Calculated properties

Calculations on NiPd3Ge4 [Pm, #6] (+2.4% biaxial strain parallel to (001), zero out-of-plane strain) with MACE-MPA-0 (machine-learned potential) yield an E_strained − E_unstrained of 13.34 meV atom⁻¹ and an average in-plane normal stress (+ tensile, − compressive) of 5.300 GPa.
With SevenNet-0 (machine-learned potential), we obtain for MnAl2O4 spinel [Fd-3m, #227] (under biaxial strain of -2.4% in the (001) plane) an E_strained − E_unstrained of 7.446 meV atom⁻¹ and an average in-plane normal stress (+ tensile, − compressive) of -4.956 GPa.
With PET-MAD-S 1.6+D3(BJ) (machine-learned potential), we obtain for Ga4P2AsSb [I-4, #82] (under biaxial strain of -0.8% in the (110) plane) an E_strained − E_unstrained of 1.198 meV atom⁻¹ and an average in-plane normal stress (+ tensile, − compressive) of -1.147 GPa.
Calculations on In2GaAlN4 [Cm, #8] (+1% [100] uniaxial strain) with GFN1-xTB (tight binding) yield an E_strained − E_unstrained of 0.452 meV atom⁻¹ and a σ_uniaxial (tensile > 0) of 0.981 GPa.
With PBE+D3(BJ), we obtain for MgSnO2 [P2_1/m, #11] (shear strain of +1.2% between the [001] and [010] directions) an E_strained − E_unstrained of 0.409 meV atom⁻¹ and a τ_shear of 0.692 GPa.
Calculations on Mg3ZnO4 [Cmmm, #65] (under biaxial strain of +2.4% in the (001) plane) with MACE-MPA-0 (machine-learned potential) yield an E_strained − E_unstrained of 11.39 meV atom⁻¹ and an average in-plane normal stress (+ tensile, − compressive) of 7.543 GPa.
Calculations on Mn3Fe3Ga2 [Amm2, #38] (under biaxial strain of +3% in the (010) plane) with SevenNet-0 (machine-learned potential) yield an E_strained − E_unstrained of 11.55 meV atom⁻¹ and an average in-plane normal stress (+ tensile, − compressive) of 4.930 GPa.
With PBEsol, we obtain for Ag2NiSn [P4/nmm, #129] (-4.5% biaxial strain parallel to (001), zero out-of-plane strain) (remark: doubtful) an E_strained − E_unstrained of 61.60 meV atom⁻¹.
Calculations on Ta3SnS6 [P6_3/mcm, #193] (under biaxial strain of -3% in the (0001) plane) with CHGNet 0.3.0 (machine-learned potential) yield an E_strained − E_unstrained of 17.04 meV atom⁻¹ and an average in-plane normal stress (+ tensile, − compressive) of -4.317 GPa.
Calculations on Cs2AgCrCl6 [P-3m1] (-1% uniaxial strain along [11-20]) with PET-OMat-S (machine-learned potential) yield an E_strained − E_unstrained of 0.166 meV atom⁻¹ and a σ_uniaxial (tensile > 0) of -0.177 GPa.
Calculations on 24R-SiC (uniaxial ε_[11-20] = +1.5%, ε⊥ = 0) with PET-OMat-S (machine-learned potential) yield an E_strained − E_unstrained of 3.467 meV atom⁻¹ and a σ_uniaxial (tensile > 0) of 6.890 GPa.
With MEAM (force field), we obtain for MnCo [P-6m2, #187] (+1.5% [0001] uniaxial strain) an E_strained − E_unstrained of 1.476 meV atom⁻¹ and a σ_uniaxial (tensile > 0) of 2.748 GPa.